Calculated properties

According to MACE-MPA-0 (machine-learned potential), cubic VCu7 (Fm-3m, no. 225) has a VRH shear modulus G of 50.75 GPa, a Young's modulus (Voigt–Reuss–Hill average) of 134.8 GPa, an elastic stiffness coefficient c11 of 162.3 GPa, an elastic stiffness coefficient c12 of 115.3 GPa, an elastic stiffness coefficient c44 of 84.39 GPa and an isotropic Poisson ratio (VRH) of 0.328.
At the r2SCAN meta-GGA level, tetragonal BiSO (I4/mmm, no. 139) shows a CBM effective mass of 0.34 mₑ.
According to SevenNet-0 (machine-learned potential), tetragonal Nb3Au5 (P4/mmm, no. 123) has an elastic stiffness coefficient c44 of 31.54 GPa and an isotropic Poisson ratio (VRH) of 0.458.
At the WC level, tetragonal ScPt2Hg (P4/mmm, no. 123) shows a theoretical band gap of 0.0 eV.
At the r2SCAN meta-GGA level, tetragonal V4MnRu (P4/mmm, no. 123) shows a DOS within ~0.2 eV of E_F of 0.570 states/eV per atom.
According to r²SCAN-L, cubic Hf3Pt (Pm-3n, no. 223) has an average volume per atom of 20 Å³ per atom.
At the vdW-DF3-opt2 level, orthorhombic Hf3TaSiGe (Ama2, no. 40) (remark: doubtful: it includes the strain energy of another functional's geometry) shows a ΔE_f of -0.6 eV/atom.
According to GGA-PBEsol, monoclinic HfZrTiN3 (P2_1/m, no. 11) has a ΔE_f of -1.9 eV/atom.
At the OFR2 level, trigonal HfPt4Se7Te3 (P3m1, no. 156) shows a DOS within ~0.4 eV of E_F of 0.281 states/eV per atom.
At the r²SCAN+rVV10 level, trigonal Hf3SnSe7Te (P3m1, no. 156) (under biaxial strain of +1.6% in the (0001) plane) shows a lattice strain Δd/d_0 of the (0001) planes of -0.918 %.
According to LAK, monoclinic AgCd2GaSe4 (Cm, no. 8) (remark: doubtful: it includes the strain energy of another functional's geometry) has a ΔE_f of -0.6 eV/atom.
At the rev-vdW-DF2 level, monoclinic HfSn2S5Se (Cm, no. 8) shows a theoretical band gap of 0.4 eV.
At the GGA-PBEsol level, monoclinic Ir5NiGe4 (Pm, no. 6) (fixed Co5NiGe4 cell) shows a DOS within ~0.2 eV of E_F of 0.619 states/eV per atom.
At the rSCAN level, tetragonal SrMg6Al2 (P4/mmm, no. 123) (under biaxial strain of +0.75% in the (001) plane) shows an average volume per atom of 24 Å³ per atom.
At the HSE06+D3(BJ) level, orthorhombic gallium oxide (Ga2O3) (Pnma, no. 62) (+2.25% strain along [100], no Poisson relaxation) shows a theoretical band gap of 3.2 eV. In the lab, unstrained Ga2O3 (C2/m) shows a band gap of 4.87 eV (single crystal).
According to r2SCAN meta-GGA, hexagonal BaRh3Pb2 (P6/mmm, no. 191) (fixed BaRh3Sn2 cell) has a DOS within ~0.2 eV of E_F of 0.330 states/eV per atom.
At the r2SCAN meta-GGA level, In3B2AsSb4 (Imm2) shows a crystallographic density D_x of 5.822 g/cm3, a nearest-neighbor distance averaged over all atoms of 2.545 Å, an a of 4.136 Å, a cell parameter along the b axis of 4.152 Å, a c-axis length of 30.83 Å and a B-site bond length averaged over the 4 nearest neighbours of 2.379 Å.
At the HSE06 hybrid DFT level, rhombohedral Ga6O (R-3m, no. 166) shows an average volume per atom of 21 Å³ per atom.
According to PET-OMAD-S (machine-learned potential), trigonal Sr3Ag2Zn2Sb4 (P-3m1, no. 164) has an average volume per atom of 27 Å³ per atom.
At the GGA-PBEsol level, tetragonal OsMn2Al3 (P4/mmm, no. 123) shows a DOS within ~0.2 eV of E_F of 0.830 states/eV per atom, a spin polarization near the Fermi level of -66.08 %, a largest local magnetic moment (spin contribution) of 2.056 μ_B and an orbital magnetic moment μ_L of the most magnetic species of 0.038 μ_B.
According to HSE06 hybrid DFT, rhombohedral AgZnIn2 (R-3m, no. 166) has an average volume per atom of 21 Å³ per atom.
At the GGA-PBEsol level, SmFeGa (P4/nmm) (on the lattice of SmFeSi) shows a nearest-neighbor distance averaged over all atoms of 2.592 Å and a Ga-site bond length averaged over the 4 nearest neighbours of 2.386 Å.
At the HSE06 hybrid DFT level, AlGaS2Te (Pmm2) shows a ΔE_f of -0.8 eV/atom.
According to GGA-PBEsol, tetragonal CoIn2S4 (I-4, no. 82) has a hole effective mass m_h* harmonically averaged over directions of 1.069 mₑ and a largest local magnetic moment (spin contribution) of 2.070 μ_B.
At the r2SCAN meta-GGA level, CaAgAl4Ge2 (R-3m) shows a DOS within ~0.2 eV of E_F of 0.162 states/eV per atom.
According to GGA-PBEsol, tetragonal Na2ZnSnSe4 (I-42m, no. 121) (remark: without LO-TO splitting) has a top zone-centre optical mode of 250 cm^-1.
According to GGA-PBEsol, trigonal Co3Ni5Si4 (P3m1, no. 156) has a DOS within ~0.4 eV of E_F of 0.667 states/eV per atom, a spin polarization near the Fermi level of -1.21 % and a largest local magnetic moment (spin contribution) of 0.074 μ_B.
According to r2SCAN meta-GGA, hexagonal CaIn2 (P6_3/mmc, no. 194) (+4.5% equibiaxial strain in (11-20), other strain components zero) has a nearest-neighbor distance averaged over all atoms of 3.098 Å, a minimum distance from Ca to its nearest neighbors of 3.313 Å and a longest Ca bond length in the first coordination shell of 4.083 Å.
According to ωB97X, α-quartz germanium dioxide (+1.5% strain along [1-100], no Poisson relaxation) has a theoretical smallest valence-to-conduction band gap at the same k-point of 10.60 eV. Experimentally, unstrained GeO2 (hexagonal, quartz type, P3121) has a band gap of 6.6 eV.
At the HSE06 hybrid DFT level, monoclinic Pt3Si (C2/m, no. 12) (+1.5% equibiaxial strain in (001), other strain components zero) shows a DOS within ~0.2 eV of E_F of 0.146 states/eV per atom.
According to HSEsol, tetragonal ScPt6Cd (P4/mmm, no. 123) (remark: without LO-TO splitting) has a top zone-centre optical mode of 260 cm^-1.
At the r²SCAN+D3(BJ) level, monoclinic Hf3PtS2Se6 (P2/m, no. 10) shows a ΔE_f of -1.3 eV/atom.